DFT results

With r²SCAN+rVV10, we obtain for an isolated Ir adatom on O-covered W(110) (0.5 ML O in threefold hollows, 2×1 structure) a d(ad–W), shortest, most stable site of 2.44 Å, a h_ad at the global-minimum site (zero at the clean surface's outermost atom) of 0.64 Å, a Bader charge q in the most favorable site of -0.72 e and an absolute Hirshfeld spin moment of the adatom at its most stable site of 0.00 μB.

With r²SCAN+rVV10//rev-vdW-DF2, we obtain for NH3 coadsorbed with acac on Rh(111) (acac preadsorbed at 1.3 nm⁻²) (1.57 nm² cell, acac: acetylacetonate) (remark: the same calculation in rev-vdW-DF2 missed its lab check on clean surfaces; the slab's lower magnetic state isn't used) an adsorption energy ΔE_ads (exothermic negative) of -1.43 eV.